Calculated properties

compound	system	functional	remark	result
a Si dangling bond (backed by two C and one N) with added O near the interface of nitrided SiO2 on 4H-SiC(11-20)	0.7 Å into the 4H-SiC from interface 2	HISS	one site in one model; the site was built around H, so may be tight; a lower structure may be missing; not checked against measurements	binding energy (positive if bound) relative to a free O atom (charge 0 before and after) 4.69 eV; binding energy (positive if bound) relative to a free O atom (charge -1 before and after) 6.83 eV; binding energy (positive if bound) relative to a free O atom (Fermi level at the VBM of 4H-SiC) 3.03 eV; binding energy (positive if bound) relative to a free O atom (Fermi level at mid-gap of 4H-SiC) 5.44 eV; binding energy (positive if bound) relative to a free O atom (Fermi level at the CBM of 4H-SiC) 6.83 eV
N vacancy with added O near the SiO2/GaN(1-100) interface	0.5 Å into the GaN from interface 1	r²SCAN	one site in one model; the defect moves or rebonds away from this site; includes a wider rearrangement of the stack; not checked against measurements	binding energy (positive if bound) relative to a free O atom (Fermi level at the VBM of GaN) 5.42 eV
a Si dangling bond (backed by two Si and one O) with added O near the interface of HfO2 on Si(001)	0.6 Å into the Si from interface 2, the lower (001) face of Si against HfO2	HISS	one site in one model; the site was built around H, so may be tight; a lower structure may be missing; the passivant also bonds to other atoms; not checked against measurements	binding energy (positive if bound) relative to a free O atom (charge -1 before and after) 7.68 eV; binding energy (positive if bound) relative to a free O atom (Fermi level at the VBM of Si) 5.88 eV; binding energy (positive if bound) relative to a free O atom (Fermi level at mid-gap of Si) 7.05 eV; binding energy (positive if bound) relative to a free O atom (Fermi level at the CBM of Si) 7.68 eV
N vacancy with added O near the HfO2/GaN(0001) interface	1.5 Å into the GaN from interface 1, the Ga face, (0001), of GaN against HfO2	HSE	one site in one model; its depth differs with its charge; not checked against measurements	binding energy (positive if bound) relative to a free O atom (charge -1 before and after) 7.10 eV